We ran harmonic transition-state theory on r2SCAN+rVV10//rev-vdW-DF2 on CH<sub>2</sub>C(CH<sub>2</sub>)CH<sub>2</sub>O* → TMM* + O* on the Ru(0001) surface (tmm: trimethylenemethane) (remark: the same calculation in rev-vdW-DF2 missed its lab check on barriers) and found that its log10(k<sub>f</sub>/s⁻¹) at 200 °C is 5.4, its log10(k<sub>f</sub>/s⁻¹) at 300 °C is 6.8, its log10(k<sub>f</sub>/s⁻¹) at 400 °C is 7.8 and its log10 of the site-normalized backward rate constant in s⁻¹ at unit coverages, 300 °C is -4.3.
When P21/c Hf<sub>0.5</sub>Zr<sub>0.5</sub>O<sub>2</sub> with 18.8% of the cations replaced by Gd, charge-balanced by O vacancies at 4.69% site concentration (stress-free, Hf<sub>13</sub>Zr<sub>13</sub>Gd<sub>6</sub>O<sub>61</sub> SQS supercell, one configuration) is calculated with r2SCAN+rVV10, the mean Born effective charge on Gd atoms is 3.95 e, the mean Born effective charge on Hf atoms is 5.13 e, the mean Born effective charge on Zr atoms is 5.12 e and the mean Born effective charge on O atoms is -2.57 e.
When C on N's site next to O on N's site in beta-Si3N4 in P63/m (charge 0, Cs symmetry) is calculated with DFT-r2SCAN, the average C–Si bond length over 3 bonds to the defect C is 1.738 Å, the average O–Si bond length over 2 bonds to the defect O is 1.763 Å and the net spin magnetic moment is 0 Bohr magnetons.
When a neutral Cl atom interacting with a neutral Hg atom in vacuum (most stable electronic state found) is calculated with scalar-relativistic r2SCAN, the E(HOMO) at a distance of 2.2 Å is -6.28 eV.
When the band of the symmetric N-H stretch of weakly hydrogen-bonded NH2 bonded to Si (the higher in wavenumber of 2 such; 4 modes per cell) on NH<sub>2</sub>-terminated α-cristobalite SiO<sub>2</sub>(101) (4.9 NH<sub>2</sub>/nm²) (1.6 nm² per periodic cell) is calculated with rev-vdW-DF2 (remark: not checked against measurements; one of several forms of this termination), the infrared intensity I<sub>⊥</sub> (per cell, field perpendicular to the surface plane) is 0.3 km/mol.
We ran HSE06 on r2SCAN geometries on a Ga atom (bonded to 4 O at 1.84 to 1.88 Å) in a-In–Ga–Zn–O with cation ratio In:Ga:Zn = 1:4:1 (sample 1, generated by quenching, no defect introduced) (remark: such values missed their lab check; a learned potential made the glass) and found that its gallium-71 quadrupolar coupling C_Q is 8.8 MHz.
We ran HSEsol on a Cl–H defect pair (Cl<sub>O</sub>–H<sub>i</sub>) in cuprite Cu<sub>2</sub>O (lowest formation energy configuration for each q) (remark: not checked against measurements) and found that its relaxation volume (charge state +1, electron reservoir at the VBM) is 8.5 Å³ and its trace of the relaxation volume tensor for q = +1, E<sub>F</sub> at the CBM is 12.2 Å³.
When gaseous ZrPhCl3 (name: trichloro(phenyl)zirconium) is calculated with ωB97X-D3(BJ), the vibrational zero-point energy is 2.573 eV.
When an ordered monolayer of the alkyne C20H38 (R-C≡CH → RCC* + ½ H2, R = octadecyl) on bare Cu(111) surface (coverage 5.21 molecules nm⁻², 2 per surface cell) is calculated with BEEF-vdW on rev-vdW-DF2 geometries (remark: this kind of calculation missed its lab check; such changes were mostly too negative), the ΔΦ is -1.79 eV.
When BaTiO<sub>3</sub> in P4mm, no. 99 (tetragonal perovskite structure, in tension along [001], other stresses relaxed) is calculated with DFT-r2SCAN (remark: in r2SCAN the structure is unstable, or nearly so, even before it's strained; the structure may change to another form before the highest stress), the ΔV/V<sub>0</sub> at 55% tensile strain is 34.2 % and the ΔV/V<sub>0</sub> at 57.5% tensile strain is 37.9 %.
We ran rev-vdW-DF2 with HSE06 band edges on interstitial H in InAl7N8 in Cm (an ordered alloy, with the pure elements as reservoirs) (remark: a lower state may be missing; not checked against measurements) and found that its defect formation enthalpy with the Fermi energy at midgap is 0.86 eV and its preferred defect charge q with the electron chemical potential at mid-gap is 1 e.
When a surface Al atom (bonded to 5 O; 1.5 Å below the adsorbate-free surface's top heavy atom) beside reacted SiHMe3 (split into C2H7Si (on Al and O) and CH3 (on Al)) on bare α-Al2O3(0001) (coverage 0.73 per nm²) is calculated with r2SCAN on r2SCAN+rVV10 geometries (remark: other products may be lower), the ground-state QTAIM charge of Al is 2.51 e and the net Bader charge of the core-ionized aluminum atom, core-hole charge included is 2.95 e.